DFT results

r2SCAN meta-GGA gives Cs₂FCl [R3̄m] (+1.2% biaxial strain in the (0001) plane) a strain component in the direction normal to (0001) of -1.327 %. DFT (PBEsol) predicts that molybdenum mononitride (MoN) [P6₃/mmc] (+2% biaxial strain in the (0001) plane) has a strain component in the direction normal to (0001) of -1.057 %. rev-vdW-DF2 gives Bi₂MnP₂I₂ [R3̄m] (-1% biaxial strain in the (0001) plane) a strain component in the direction normal to (0001) of 0.697 %. DFT (PBE) predicts that Sr2Pd5Cd5 [P-6m2] (-1.2% biaxial strain in the (0001) plane) has a strain component in the direction normal to (0001) of 0.857 %. r2SCAN meta-GGA gives CsBiRe2O8 [P-3m1] (+1.5% biaxial strain in the (0001) plane) a strain component in the direction normal to (0001) of -1.721 %. DFT (PBE) gives In₂Ni₄MnLu [R3̄m] (+0.8% biaxial strain in the (0001) plane) a strain component in the direction normal to (0001) of -0.646 %. DFT (PBE) gives Al₂TaTi [P3m1] (+2.4% biaxial strain in the (0001) plane) a strain component in the direction normal to (0001) of -1.264 %. DFT (PBE) predicts that ordered Ge₁.₅Si₁.₅N₄ [P6̄] (+1% biaxial strain in the (0001) plane) has a strain component in the direction normal to (0001) of -0.390 %. PBE+D3(BJ) predicts that nevskite (bismuth monoselenide) (-3% biaxial strain in the (0001) plane) has a strain component in the direction normal to (0001) of 3.757 %. DFT (PBE) predicts that NiCoRuSi₆ [P3m1] (+1.5% biaxial strain in the (0001) plane) has a strain component in the direction normal to (0001) of -1.278 %. DFT (PBEsol) predicts that Y3CdAlS7 [P63] (+0.75% biaxial strain in the (0001) plane) has a strain component in the direction normal to (0001) of -0.729 %. DFT (PBEsol) predicts that GaAlNAs [P3m1] (-1.6% biaxial strain in the (0001) plane) has a strain component in the direction normal to (0001) of 0.800 %. DFT (PBE) gives AlIn₆Sb₇ [R3] (-3.6% biaxial strain in the (0001) plane) a strain component in the direction normal to (0001) of 2.147 %. DFT (PBEsol) predicts that In3Al4P3As4 [R3m] (+1.6% biaxial strain in the (0001) plane) has a strain component in the direction normal to (0001) of -0.889 %. rev-vdW-DF2 gives V2WMoS8 [P-6m2] (+1.5% biaxial strain in the (0001) plane) a strain component in the direction normal to (0001) of -0.638 %. DFT (PBE) predicts that ordered Zr₀.₂₅Ti₀.₇₅N [R3̄m] (-1.5% biaxial strain in the (0001) plane) has a strain component in the direction normal to (0001) of 1.137 %. DFT (PBE) predicts that CuPt-ordered In₀.₅Ga₀.₅As [R3m] (-1% biaxial strain in the (0001) plane) has a strain component in the direction normal to (0001) of 0.495 %. rev-vdW-DF2 predicts that ordered W₀.₅Mo₀.₅Te₂ [P6̄m2] (+1% biaxial strain in the (0001) plane) has a strain component in the direction normal to (0001) of -0.536 %. DFT (PBE) gives Zr2CN [R-3m] (+1.5% biaxial strain in the (0001) plane) a strain component in the direction normal to (0001) of -0.884 %. DFT (PBEsol) predicts that O3-RhNaO₂ (-0.75% biaxial strain in the (0001) plane) has a strain component in the direction normal to (0001) of 0.700 %. rev-vdW-DF2 predicts that HfMoS3Te [P3m1] (+1% biaxial strain in the (0001) plane) has a strain component in the direction normal to (0001) of -0.514 %. rev-vdW-DF2 predicts that ordered Sn₀.₂₅Ge₀.₇₅Br₂ [P6̄m2] (-3% biaxial strain in the (0001) plane) has a strain component in the direction normal to (0001) of 0.648 %. DFT (PBEsol) predicts that Al₂YLaS₆ [R32] (+1.2% biaxial strain in the (0001) plane) has a strain component in the direction normal to (0001) of -1.160 %. DFT (PBEsol) predicts that Ni₉PtFeMn [P3m1] (-1.6% biaxial strain in the (0001) plane) has a strain component in the direction normal to (0001) of 0.981 %.